At the ωB97M-V//ωB97X-D3(BJ) level, gaseous CuI2 (name: copper diiodide) shows an I 5p character of the orbital vacated on vertical ionization of 91 %, a Cu 3d character of the orbital vacated on vertical ionization of 8 % and a r_rms of the orbital vacated on vertical ionisation of 2.6 Å.
At the ωB97M-V//ωB97X-D3(BJ) level, gaseous SnMe3(dmae) (name: (2-dimethylaminoethoxo)trimethyltin) (remark: not checked against measurements) shows an ionisation energy (vertical) of 8.44 eV and an adiabatic ionization potential of 7.20 eV.
At the DFT-HSE06 level, Ti2CS MAX phase (r2SCAN structure) shows a ρ₀λ product along a (constant mean free path approximation) of 26.7 ×10⁻¹⁶ Ω m², a product of bulk resistivity and electron mean free path for current along c, with constant mean free path of 39.3 ×10⁻¹⁶ Ω m² and a ρλ product (constant mean free path, from the direction-averaged conductivity) of 29.9 ×10⁻¹⁶ Ω m².
At the transition-state theory on ωB97M(2)//PBE0-D3(BJ) level, the gas-phase reaction Zn(tBu)2 → ZnH(tBu) + Me2C=CH2 (remark: not checked against measurements) shows a base-10 logarithm of the high-pressure limiting rate constant (in s⁻¹) at 200 °C of -7.5, a base-10 logarithm of the high-pressure limiting rate constant (in s⁻¹) at 300 °C of -3.8 and a base-10 logarithm of the high-pressure limiting rate constant (in s⁻¹) at 400 °C of -1.1.
According to transition-state theory on rev-vdW-DF2//r2SCAN+rVV10, HfCl4 adsorbed on a full inhibitor layer of bis(dimethylamino)dimethylsilane (bound by SiMe2(NMe2)2 + H* → SiC4H12N* + C2H7N; 2.0 per nm²), less one molecule per cell, on β-Si3N4(0001) with mixed OH/NH termination (6.0 and 6.0 groups per nm², respectively) (1.50 nm² cell) (remark: not checked against measurements; the slab has a lower form; with estimated vibrations) has an Arrhenius desorption activation energy of the intact molecule at 250 °C of 1.42 eV, a log10 of the molecular desorption rate constant in s⁻¹ at 150 °C of 1.1, a log10 of the molecular desorption rate constant in s⁻¹ at 250 °C of 4.3 and a log10 of the molecular desorption rate constant in s⁻¹ at 350 °C of 6.5.
At the rev-vdW-DF2 level, SiH3 on N(CH3)2/Mo(110) at a precoverage of 2.7 N(CH3)2/nm² (1.12 nm² cell) (remark: this method missed its lab check on clean surfaces) shows an E_form using SiH4 gas and H2 gas as references of -2.21 eV and a ΔΔE_ads vs. clean surface (positive = weaker binding) of -0.10 eV.
At the r2SCAN+rVV10 level, Be-doped wurtzite Al0.75Sc0.25N with 18.8% cation substitution and compensating N vacancies on 6.25% of N sites (stress-free, one quasi-random Al27Sc12Be9N45 cell, uniform polarization reversal through the layered hexagonal structure) shows a mean anion travel with respect to the cation sublattice of 0.893 Å and an average dynamical charge per anion along the switching path of -2.97 e.
At the harmonic transition-state theory on RPBE//rev-vdW-DF2 level, CH3C(O)2N(a) → CH3C(O)N(a) + O(a) on the Cu(111) facet shows a log10 of the forward rate constant in s⁻¹ at 200 °C of 12.1, a log10 of the forward rate constant in s⁻¹ at 300 °C of 12.3, a log10 of the forward rate constant in s⁻¹ at 400 °C of 12.4 and a log10 of the backward rate constant in site⁻¹ s⁻¹ at 300 °C and unit coverages of -1.9.